Calculated properties

Ru2Pt3 [R-3m] was studied in r²SCAN, where its NN Ru–Ru separation equals 2.58 angstrom and its NN Pt–Pt separation equals 2.72 angstrom.
Within r²SCAN, LaPd2Bi [P63/mmc] is found to have a nearest-neighbour Pd–Bi distance of 2.87 angstrom and a nearest-neighbour La–Pd distance of 3.12 angstrom.
LiPbInCl6 [P-31c] was studied in r²SCAN+rVV10, where its nearest-neighbour In–Cl distance equals 2.53 angstrom, its nearest-neighbour Li–Cl distance equals 2.54 angstrom and its nearest-neighbour Pb–Cl distance equals 2.89 angstrom.
Within r²SCAN+rVV10, Cs4ThNp3Se8 [R-3m] is found to have a nearest-neighbour Th–Se distance of 2.94 angstrom, a nearest-neighbour Np–Se distance of 2.96 angstrom and a nearest-neighbour Cs–Se distance of 3.57 angstrom.
NiSn2F6 [C2/c] was studied in r²SCAN+U, where its nearest-neighbour Ni–F distance equals 2.00 angstrom and its nearest-neighbour Sn–F distance equals 2.11 angstrom.
Within r²SCAN, Ca3Mg2In [P4/mmm] is found to have a nearest-neighbour Ca–In distance of 3.33 angstrom and a nearest-neighbour Ca–Mg distance of 3.42 angstrom.
Within r²SCAN+rVV10, HgAs2S4 [C2/m] is found to have a nearest-neighbour As–S distance of 2.26 angstrom and a nearest-neighbour Hg–S distance of 2.36 angstrom.
Within r²SCAN, YIrBN [P4/nmm] is found to have a nearest-neighbour B–N distance of 1.50 angstrom, a nearest-neighbour Ir–B distance of 2.19 angstrom and a nearest-neighbour Y–N distance of 2.27 angstrom.
Within r²SCAN+U, Ruddlesden-Popper Ca4Mn3O10 is found to have a nearest-neighbour Mn–O distance of 1.88 angstrom and a nearest-neighbour Ca–O distance of 2.28 angstrom.
CoSn2F11 [Ibam] was studied in r²SCAN+U, where its nearest-neighbour Co–F distance equals 1.85 angstrom and its nearest-neighbour Sn–F distance equals 1.93 angstrom.
Within r²SCAN, KAgIrF6 [P312] is found to have a nearest-neighbour Ir–F distance of 1.95 angstrom, a nearest-neighbour Ag–F distance of 2.45 angstrom and a nearest-neighbour K–F distance of 2.66 angstrom.
CsBa2Br5 [P21/c] was studied in r²SCAN+rVV10, where its nearest-neighbour Ba–Br distance equals 3.19 angstrom and its nearest-neighbour Cs–Br distance equals 3.54 angstrom.
Ca2FeIr3Si4 [P-4m2] was studied in r²SCAN, where its nearest-neighbour Fe–Si distance equals 2.39 angstrom, its nearest-neighbour Ir–Si distance equals 2.39 angstrom and its nearest-neighbour Ca–Ir distance equals 3.13 angstrom.
Within r²SCAN, LiCe5S8 [I-4] is found to have a nearest-neighbour Li–S distance of 2.83 angstrom and a nearest-neighbour Ce–S distance of 2.85 angstrom.
Sc2TiNbN4 [P2/m] was studied in r²SCAN, where its nearest-neighbour Ti–N distance equals 2.16 angstrom, its nearest-neighbour Nb–N distance equals 2.18 angstrom and its nearest-neighbour Sc–N distance equals 2.21 angstrom.
Within r²SCAN, Sr3Hf2TiO9 [P-3m1] is found to have a nearest-neighbour Ti–O distance of 1.96 angstrom, a nearest-neighbour Hf–O distance of 2.05 angstrom and a nearest-neighbour Sr–O distance of 2.83 angstrom.
Within r²SCAN, HfTiFe [Imma] is found to have a nearest-neighbour Ti–Fe distance of 2.57 angstrom and a nearest-neighbour Hf–Fe distance of 2.89 angstrom.
Within r²SCAN, AgCoS2 [P63/mmc] is found to have a nearest-neighbour Co–S distance of 2.25 angstrom and a nearest-neighbour Ag–S distance of 2.38 angstrom.
Ca3In [P63/mmc] was studied in r²SCAN, where its nearest-neighbour Ca–In distance equals 3.22 angstrom.
Ca2Pt3ZnGa4 [P-4m2] was studied in r²SCAN, where its nearest-neighbour Pt–Ga distance equals 2.49 angstrom, its nearest-neighbour Zn–Ga distance equals 2.54 angstrom and its nearest-neighbour Ca–Pt distance equals 3.20 angstrom.
Within r²SCAN, HfZrZnN [Cmcm] is found to have a nearest-neighbour Hf–N distance of 2.21 angstrom, a nearest-neighbour Zr–N distance of 2.23 angstrom and a NN Zn–Zn separation of 2.58 angstrom.
Within r²SCAN+U, Ba2La3Ti2Nb2O15 [P-3c1] is found to have a nearest-neighbour Nb–O distance of 1.87 angstrom, a nearest-neighbour Ti–O distance of 2.00 angstrom, a nearest-neighbour La–O distance of 2.49 angstrom and a nearest-neighbour Ba–O distance of 2.68 angstrom.
Within r²SCAN, GaZrTe [P4/nmm] is found to have a NN Ga–Ga separation of 2.74 angstrom and a nearest-neighbour Zr–Te distance of 2.93 angstrom.
C11H9F3RuS [P-1] was studied in r²SCAN+rVV10, where its nearest-neighbour C–H distance equals 1.08 angstrom, its nearest-neighbour C–F distance equals 1.34 angstrom, its NN C–C separation equals 1.42 angstrom, its nearest-neighbour C–S distance equals 1.75 angstrom and its nearest-neighbour Ru–C distance equals 2.15 angstrom.
Ca2RhSnGe [C2/m] was studied in r²SCAN, where its nearest-neighbour Rh–Ge distance equals 2.49 angstrom, its nearest-neighbour Rh–Sn distance equals 2.63 angstrom, its nearest-neighbour Ca–Rh distance equals 3.10 angstrom and its nearest-neighbour Ca–Ge distance equals 3.11 angstrom.
K2SrPbBr6 [P21/c] was studied in r²SCAN+rVV10, where its nearest-neighbour Pb–Br distance equals 3.01 angstrom, its nearest-neighbour Sr–Br distance equals 3.02 angstrom and its nearest-neighbour K–Br distance equals 3.25 angstrom.
CsRbCdGe [Amm2] was studied in r²SCAN, where its nearest-neighbour Cd–Ge distance equals 2.60 angstrom, its NN Rb–Rb separation equals 3.84 angstrom and its NN Cs–Cs separation equals 3.85 angstrom.
Within r²SCAN, MnPt6Cu5 [P2/m] is found to have a nearest-neighbour Pt–Cu distance of 2.63 angstrom and a nearest-neighbour Mn–Pt distance of 2.66 angstrom.
TaNb2W3 [P4/mmm] was studied in r²SCAN, where its nearest-neighbour Nb–W distance equals 2.79 angstrom and its nearest-neighbour Ta–W distance equals 2.80 angstrom.
C17H8AgF3N2O3S [P-1] was studied in r²SCAN+rVV10, where its nearest-neighbour C–H distance equals 1.08 angstrom, its nearest-neighbour C–N distance equals 1.15 angstrom, its NN C–C separation equals 1.21 angstrom, its nearest-neighbour C–F distance equals 1.33 angstrom, its nearest-neighbour O–S distance equals 1.45 angstrom and its nearest-neighbour Ag–N distance equals 2.11 angstrom.
PbRhH2F8 [C2/m] was studied in r²SCAN+rVV10, where its nearest-neighbour H–F distance equals 0.99 angstrom, its nearest-neighbour Rh–F distance equals 1.90 angstrom and its nearest-neighbour Pb–F distance equals 2.46 angstrom.
Within r²SCAN+U, MgNiTi(PO4)3 [R3c] is found to have a nearest-neighbour P–O distance of 1.51 angstrom, a nearest-neighbour Ti–O distance of 1.87 angstrom, a nearest-neighbour Ni–O distance of 1.93 angstrom and a nearest-neighbour Mg–O distance of 2.09 angstrom.